Computed values

1. Mo (110), bare, bis(tert-butylimido)bis(dimethylamido)molybdenum adsorbed on a full inhibitor layer of pyridine (bound by pyridine → C5H4N* + ½ H2; 4.6 per nm²), less one molecule per cell,, supercell area of 1.54 nm²: transition-state theory on r2SCAN+rVV10 (remark: not checked against measurements; its electronic state is in doubt; with estimated vibrations) Arrhenius activation energy Ea,des for desorption of the intact molecule, T = 250 °C 0.75 eV, log10 of the pre-exponential factor for molecular desorption in s⁻¹ at 250 °C 19.7, log10 of the molecular desorption rate constant in s⁻¹ at 150 °C 10.7, log10 of the molecular desorption rate constant in s⁻¹ at 250 °C 12.5
2. La4RuCd (#216), crystal structure from r2SCAN: r2SCAN + Boltzmann transport with a constant relaxation time (remark: this method missed its lab check on Hall coefficients for a constant mean free path) weak-field ordinary Hall coefficient at 295 K -13.6 ×10⁻¹⁰ m³/C
3. gaseous SnH2(NMe2)⁻, singlet, anion of: (dimethylamido)dihydridotin: ωB97X-D3(BJ) length of the shortest bond between central Sn and ligand H 1.794 angstrom, largest Sn–H separation between centre and ligand 1.815 angstrom, Sn–N interatomic distance 2.138 angstrom, hydrogen–tin–hydrogen angle 92 °, smallest hydrogen–tin–nitrogen angle 93 °, maximum H-Sn-N angle 94 °
4. bare Cu(111), HfCl4 adsorbed on a full inhibitor layer of (dimethylamino)dimethyl(octyl)silane (bound by SiMe2(nOct)(NMe2) → SiC12H28N* + ½ H2; 1.3 per nm²), 1.48 nm² cell: r2SCAN+rVV10 nearest-neighbour distance from the molecule's Hf to inhibitor H 3.23 angstrom, Δz of the precursor's Hf from the undisturbed layer's top heavy atom, positive above it 1.2 angstrom, net Bader charge of the adsorbed molecule 0.00 e
5. the gas-phase dissociative electron attachment e⁻ + TeHI → TeH⁻ + I: PBE0-D3(BJ)//ωB97X-D3(BJ) (remark: not checked against measurements) thermochemical threshold at 0 K -0.34 eV
6. amorphous SiO2 with 4.1 OH per nm², phenol adsorbed, 1.45 nm² cell: transition-state theory on r2SCAN+rVV10 (remark: not checked against measurements; one patch of a glass that a learned potential made; the reference surface relaxed to a lower form; the slab has a lower form) Arrhenius activation energy Ea,des for desorption of the intact molecule, T = 250 °C 1.04 eV, log10 of the pre-exponential factor for molecular desorption in s⁻¹ at 250 °C 18.1, log10 of the molecular desorption rate constant in s⁻¹ at 150 °C 5.8, log10 of the molecular desorption rate constant in s⁻¹ at 250 °C 8.2, log10 of the molecular desorption rate constant in s⁻¹ at 350 °C 9.8, log10 of the molecular desorption rate constant in s⁻¹ at 450 °C 10.9
7. gas-phase dissociation InBr3(NHMe2)⁻ → InBr2(NHMe2) + Br⁻: ωB97M-V//ωB97X-D3(BJ) (remark: not checked against measurements) energy of dissociation at 0 K 1.76 eV
8. gas-phase reaction MoOF4 + cyclo[OSiH2OSiH2OSiH2] → MoO(OSiH2OSiH2OSiH2F)F3, second reactant: a molecular model of a siloxane ring of three Si; surface modeled: silica: transition-state theory with Eckart tunneling on PBE0-D3(BJ)//ωB97X-D3(BJ) (ωB97X-V for some structures) (remark: not checked against measurements) log₁₀ of the rate coefficient in cm³ molecule⁻¹ s⁻¹ at 100 °C in the high-pressure limit -18.7, log₁₀ of the rate coefficient in cm³ molecule⁻¹ s⁻¹ at 200 °C in the high-pressure limit -17.8, log₁₀ of the rate coefficient in cm³ molecule⁻¹ s⁻¹ at 300 °C in the high-pressure limit -17.2, log₁₀ of the rate coefficient in cm³ molecule⁻¹ s⁻¹ at 400 °C in the high-pressure limit -16.7